- SrAg2PbCl6 in R-3: PET-OMat-S (machine-learned potential) (remark: without LO-TO splitting) ω_max(Γ) 216 1/cm
- LaAuZnGa2 in I-4m2: AM05 (remark: without LO-TO splitting) ω_max(Γ) 240 1/cm
- V2Sn in I4/mmm: PET-OMat-S (machine-learned potential) (remark: without LO-TO splitting) ω_max(Γ) 275 1/cm
- V2TaC2 in C2/c: MACE-MPA-0 (machine-learned potential) (remark: without LO-TO splitting) ω_max(Γ) 665 1/cm
- Pb2Zn2SSe3 in R3m: PBEsol (remark: without LO-TO splitting) ω_max(Γ) 247 1/cm
- HfRu2B2 in I4/mmm, at 4 GPa: PET-MAD-S 1.6 (machine-learned potential) (remark: without LO-TO splitting) ω_max(Γ) 523 1/cm
- Ni3Si2 in R-3m: MACE-MPA-0 (machine-learned potential) (remark: without LO-TO splitting) ω_max(Γ) 421 1/cm
- B19 MoRh in Pmma, +2.4% axial strain along [010] at fixed cross-section: r2SCAN (remark: without LO-TO splitting) ω_max(Γ) 208 1/cm